Computed values

Q: What does HSE06 at r²SCAN's lattice give for Si_i in 4H-SiC (4H structure, net charge +2, C3v-symmetric geometry)?
A: The mean distance from Si to 3 C neighbours (for the defect's Si) is 1.855 Å.